When GdNd3Fe3Si8 [Pmm2] is calculated with PBE+U, the unit-cell parameter a is 4.063 angstrom, the lattice constant b is 4.214 angstrom and the length of lattice vector c is 15.87 angstrom. We ran r2SCAN on TaVO5 [P21/m] (+1.5% biaxial strain parallel to (010)) and found that its unit-cell parameter a is 3.976 angstrom, its lattice constant b is 3.681 angstrom, its length of lattice vector c is 12.59 angstrom, its theoretical density is 5.624 g/cc, its mean nearest-neighbor separation is 1.790 angstrom and its shortest Ta–neighbor distance in the first coordination shell is 1.839 angstrom. We ran revPBE+D3(BJ) on PbSnPAs [R3m] and found that its conduction-band effective mass is 0.37 mₑ. When HfScW2Mo2 [Imm2] is calculated with PET-MAD-S 1.6 (machine-learned potential) (remark: without LO-TO splitting), the highest optical phonon frequency at Γ is 307 cm^-1.